DFT results

| Compound | Space group | System | Method | Remark | Result |
|---|---|---|---|---|---|
| the aqueous cleavage of the Si-N bond of Si(OH)2-NH in the ring Si(OH)2NH(SiH2NH) (a cluster model of silicon nitride) by F⁻ | - | 3 further explicit waters, etchant at 1 mol/L, associative path | ωB97M-V/C-PCM//B3LYP-D4 | this method missed its lab check | reactant-complex free energy at 25 °C, referenced to the free reactants 18.2 kJ mol⁻¹; activation free energy from the separated reactants to the first transition state (Si–F bond formation) at 25 °C 36.3 kJ mol⁻¹; Gibbs free energy change for forming the intermediate adduct from the separated reactants at 25 °C 11.7 kJ mol⁻¹; G(TS2) − ΣG(isolated reactants) for Si–N bond breaking with 2 H transfers at 25 °C 11.5 kJ mol⁻¹; relative Gibbs energy of the post-reaction complex (25 °C, separated reactants as zero) -71.3 kJ mol⁻¹ |
| reaction [HfF3(OH)3]²⁻ + HF ⇌ [HfF4(OH)2]²⁻ + H2O in aqueous solution | - | - | LC-ωPBE-D3(BJ)/SMD//B3LYP-D4 with no outer waters | not checked against measurements, and ωB97M-V/SMD's mean absolute error on binding constants is 8.1 log units | log_10 K (25 °C) 14.1 |
| aqueous half-reaction [Sn(C2O4)(OH)2(H2O)2] + 2 H⁺ + 2 e⁻ ⇌ [Sn(C2O4)(H2O)2] + 2 H2O | - | ligand, in any protonation state: oxalate | ωB97M-V/SMD//B3LYP-D4 with no outer waters | this method missed its lab check; the method's mean absolute error on like measurements is 0.49 V | E°_red (vs. SHE) 0.42 V |
| a-TiO2 (4.1 OH/nm²) | - | full inhibitor layer of pyridine (bound by pyridine + H* → C5H6N*), supercell area 1.46 nm², surface density 1.4 molecules per nm² | r2SCAN+rVV10 | one more molecule would fit; one patch of a glass that a learned potential made | widest opening diameter with the most weakly bound molecule removed 7.6 Å; A_vdW/A_surface, with A_vdW the area covered by the molecules' van der Waals spheres 0.37; diameter of the largest opening between the molecules 6.5 Å; average adsorbate height above the surface (to the top atom of each molecule) 1.5 Å |
| BaSnO3 with the perovskite structure | - | single-domain (111) film, +2% epitaxial strain, R-3c phase, pseudocubic setting a ≤ b ≤ c, T = 0 K, fixed strain | PBEsol | not checked against measurements; functionals give different space groups; the gap is narrow, which makes responses unsure | avg. static dielectric constant κ 22.7; static dielectric constant εs normal to the film plane 22.1; static k-value in the a direction 22.6; total (electronic + ionic) dielectric constant along b 22.6; static dielectric tensor component εcc 22.7 |
| rock-salt hafnium(III) nitride | Fm-3m, No. 225 | structure optimized with r2SCAN | r2SCAN + SOC | - | ρλ at constant λ 6.76 ×10⁻¹⁶ Ω m² |
| aqueous conversion of [Cd(C4H4O6)(H2O)5] (capped trigonal prismatic, singlet, ligand bound by 1 alcohol OH and 1 carboxyl O, protonated at alcohol O and coordinated alcohol O) to [Cd(C4H4O6)(H2O)3] (octahedral, singlet, ligand bound by 1 alcohol OH and 2 carboxyl O, protonated at alcohol O and coordinated alcohol O) | - | balanced by liquid water; ligand, in any protonation state: L-tartrate | PBE0-D3(BJ)/SMD//B3LYP-D4 with no outer waters | not checked against measurements | standard-state Gibbs free energy change (25 °C) -18.3 kJ mol⁻¹ |
| aqueous conversion of [Co(C3H4N2)(OH)(H2O)4]²⁺ (octahedral, singlet, ligand bound by 1 ring N, protonated at ring N) to [Co(C3H3N2)(H2O)5]²⁺ (octahedral, quintet, ligand bound by 1 ring N) | - | balanced by liquid water; ligand, in any protonation state: pyrazole | ωB97M-V/SMD//B3LYP-D4 with no outer waters | not checked against measurements | standard-state Gibbs free energy change (25 °C) 15.4 kJ mol⁻¹ |